Within PBEsol, CuNi3Sn2Bi in Cm (-2% uniaxial strain along [001]) is found to have a volume of 17 Å³ per atom.